First-principles data

formula	space group	case	method	lowest zone-center optical phonon frequency (negative if imaginary) [cm⁻¹]
N2 O2 S2 Se1	C2/c	at p = 1.5 GPa	HSE06+D3(BJ)	38.69
Sb4 Se3	R3̄m	-	r2SCAN+D3(BJ)	26.77
As4 Ge2 K3 Rb1	Cm	[100] axis strained uniaxially by -2%	GGA-PBEsol	55.56
Ag3 Pt1	Pm3̄m	(111) plane strained biaxially by +1%	PET-OMAD-S (machine-learned potential)	109.2